Relaxed structures from a DFT study of the gas-phase reaction MoH2Cp2 + Si(OCH3)(OSiH3)3 → MoH(CH3O)Cp2 + SiH(OSiH3)3; second reactant: a molecular model of a methoxy group, surface modeled: silica

They can include metastable forms and fragments. Learned potentials proposed many of the starting structures.

The reactants' complex (11 C, 24 H, 1 Mo, 4 O and 4 Si atoms, singlet), relaxed in ωB97X-D3(BJ):
44
pbc="F F F"
Mo 1.94 -0.294 -0.699
C 2.406 -2.35 -1.425
H 3.419 -2.749 -1.421
C 1.796 -1.633 -2.507
H 2.241 -1.404 -3.473
C 0.455 -1.344 -2.105
H -0.289 -0.8 -2.682
C 0.246 -1.88 -0.806
H -0.672 -1.802 -0.23
C 1.447 -2.495 -0.369
H 1.595 -3.005 0.581
C 3.006 1.761 -0.553
H 2.666 2.654 -1.073
C 3.903 0.789 -1.071
H 4.399 0.828 -2.039
C 4.069 -0.215 -0.059
H 4.726 -1.08 -0.126
C 3.262 0.135 1.075
H 3.201 -0.393 2.024
C 2.611 1.364 0.752
H 1.921 1.906 1.394
H 1.133 0.842 -1.617
H 0.649 0.191 0.245
C -3.351 -1.19 -1.252
H -3.173 -1.52 -2.287
H -3.138 -2.035 -0.574
H -4.412 -0.911 -1.144
O -2.504 -0.084 -0.985
Si -2.433 0.615 0.481
O -3.947 0.919 0.999
Si -4.677 0.674 2.451
H -3.805 1.145 3.558
H -4.969 -0.77 2.645
H -5.948 1.439 2.458
O -1.59 1.98 0.359
Si -0.937 2.993 -0.756
H 0.424 3.377 -0.316
H -1.776 4.22 -0.806
H -0.905 2.376 -2.101
O -1.762 -0.382 1.576
Si -0.561 -0.444 2.696
H -1.203 -0.684 4.016
H 0.19 0.831 2.763
H 0.347 -1.576 2.402
